Simulation summary

crystal, symmetry, case, experiment, functional, result
rhombohedral Ba2SrTeO6, No. 148, -, -, HSE06 hybrid DFT, calculated lowest direct bandgap 5.52 eV
tetragonal NaTlTe, No. 129, -, -, HSE06 hybrid DFT, calculated lowest direct bandgap 1.77 eV; bandgap calculated with spin–orbit coupling (SOC) 1.45 eV
trigonal FeAl15Ge16O48, No. 149, -, -, r2SCAN meta-GGA, calculated Eg 1.96 eV
tetragonal Cu2HgSnS4, No. 121, Ag interstitial defect, -, "the study of a defect (r2SCAN, against HSE06's band edges)", "defect formation energy for a midgap Fermi level, minimized over the allowed atomic chemical potentials 1.18 eV; interstitial E_f at EF = Eg/2 (elemental chemical potential) 1.18 eV"
ThNi5Si3, Cmcm, (113) surface, -, the study of adsorption in HSE06+D4 (starting from r2SCAN's structures), energy change on hydrogen adsorption using the HSE06 hybrid functional with Grimme's D4 dispersion -0.92 eV; CO adsorption energy (HSE06+D4) -2.19 eV; difference in adsorption energies (H minus CO) at the HSE06-D4 level 1.27 eV
triclinic RbCdGeAs2, No. 2, (010) slab, -, r2SCAN meta-GGA, γ_surf 0.31 J/m2
monoclinic Cu2CdSiTe2Se2, No. 5, (100) slab, -, "HSE06, as a correction to r2SCAN+rVV10", "ionisation energy calculated with HSE06 5.03 eV; E_vac − E_CBM (HSE06, most stable face) 3.67 eV"
tetragonal Cs2K2TeO5, No. 136, Co interstitial defect, -, r2SCAN meta-GGA, relaxation volume Ω_rel of an interstitial cobalt atom 44.2 Å^3; net cell magnetic moment change ΔM for one added Co atom 3 Bohr magnetons
orthorhombic PbDyCuSe3, No. 62, -, PbDyCuSe3 (orthorhombic): density 7.734 g/cm³ (calculated from X-ray cell), r2SCAN meta-GGA, ρ 7.64 g/cm³; energy relative to the most stable decomposition products -10 meV atom⁻¹
Co3Al2Si, P4/mmm, (103) surface, -, r2SCAN meta-GGA, γ_surf 2.07 J/m2
rhombohedral Nd2SiI2, No. 166, -, -, HSE06+D3, ρ 5.71 g/cm³; energy relative to the most stable decomposition products 28 meV atom⁻¹
MgZn4S5, I-4, -, -, HSE06 hybrid DFT, calculated Eg 3.64 eV